{"formula": "cubic Y2O3", "sg": "Ia-3, no. 206", "case": "defect pair of N at the O position and N at the O position, charge -1, spin 1/2, about C2 symmetry, nucleus: Y with 1 N at 2.29 Å and 5 O at 2.29 to 2.34 Å, 2.29 Å from the atom with the most spin, mean of 2 alike", "xc": "HSE", "remark": "this charge is never the stable one; the isotropic part lacks core polarization", "⁸⁹Y HFC principal value (smallest in magnitude) [MHz]": 2.50, "intermediate-magnitude principal value of the ⁸⁹Y hyperfine tensor [MHz]": 3.27, "largest-magnitude principal value of the ⁸⁹Y hyperfine tensor [MHz]": 3.37}